{"compound": "InCuSr2O3S", "space_group": "P4/nmm", "system": "+0.8% isotropic strain within the (001) plane", "method": "HSE", "min. optical phonon freq. at Γ (imag. as negative) [1/cm]": -62.31}
{"compound": "SiGe7", "space_group": "P-4m2", "system": "under 8 GPa", "method": "Tersoff (force field)", "min. optical phonon freq. at Γ (imag. as negative) [1/cm]": 102.8}
{"compound": "TaO2F", "space_group": "Imma", "method": "GGA-PBEsol", "min. optical phonon freq. at Γ (imag. as negative) [1/cm]": 25.30, "direction-averaged optical dielectric constant": 4.330, "orientationally averaged refractive index in the long-wavelength limit": 2.081}
{"compound": "PbAlRe", "space_group": "P4/nmm", "method": "GGA-PBEsol", "min. optical phonon freq. at Γ (imag. as negative) [1/cm]": 46.43}
{"compound": "CoSc2", "space_group": "I4/mcm", "method": "r²SCAN", "min. optical phonon freq. at Γ (imag. as negative) [1/cm]": 102.8}
{"compound": "InGa4P4Sb", "space_group": "R3m", "system": "+6.75% shear strain between [11-20] and [1-100]", "method": "PET-MAD-S 1.6 (machine-learned potential)", "min. optical phonon freq. at Γ (imag. as negative) [1/cm]": 35.50}
{"compound": "HfSc2Se4", "space_group": "Cmmm", "system": "in the Sc2HfS4 lattice", "method": "SevenNet-0 (machine-learned potential)", "min. optical phonon freq. at Γ (imag. as negative) [1/cm]": 59.38}
{"compound": "SbSeCl", "space_group": "R3m", "method": "r2SCAN+D3(BJ)", "min. optical phonon freq. at Γ (imag. as negative) [1/cm]": 88.71}
{"compound": "WYO4", "space_group": "Cmmm", "method": "HSE", "min. optical phonon freq. at Γ (imag. as negative) [1/cm]": 41.95}
{"compound": "AgScSe2", "space_group": "P-42_1m", "method": "PET-OMat-S (machine-learned potential)", "min. optical phonon freq. at Γ (imag. as negative) [1/cm]": 46.98, "κ_l,avg (300 K) [W/mK]": 1.322, "κ_lat ⊥ c at 300 K [W/mK]": 1.261, "lattice thermal conductivity in the c direction at 300 K [W/mK]": 1.443, "Tr(κ_L)/3 at 300 K with zero isotopic mass variance [W/mK]": 1.325}
{"compound": "hcp Ru", "space_group": "P6_3/mmc", "system": "under uniaxial strain of -2% in the [1-100] direction", "method": "GFN1-xTB (tight binding)", "min. optical phonon freq. at Γ (imag. as negative) [1/cm]": 154.0}
{"compound": "AgSrO2", "space_group": "P4/mmm", "system": "under uniaxial strain of +0.8% in the [001] direction", "method": "r²SCAN", "min. optical phonon freq. at Γ (imag. as negative) [1/cm]": 97.84}
{"compound": "Nb2Ni", "space_group": "I4/mcm", "system": "+2.4% biaxial strain in the (100) plane", "method": "GGA-PBEsol", "min. optical phonon freq. at Γ (imag. as negative) [1/cm]": 108.6}
{"compound": "AlAg2BS4", "space_group": "I-4", "system": "-0.75% isotropic strain within the (001) plane", "method": "r²SCAN", "min. optical phonon freq. at Γ (imag. as negative) [1/cm]": 37.63, "direction-averaged optical dielectric constant": 6.074, "orientationally averaged refractive index in the long-wavelength limit": 2.465, "Δn (n_e − n_o)": -0.088}
{"compound": "HgCdMg2S3Se", "space_group": "Pm", "method": "GGA-PBEsol", "min. optical phonon freq. at Γ (imag. as negative) [1/cm]": 27.13}
{"compound": "FeB-type TiSi", "system": "under biaxial strain of +1.6% in the (100) plane, other dimensions fixed", "method": "GGA-PBEsol", "min. optical phonon freq. at Γ (imag. as negative) [1/cm]": 165.1}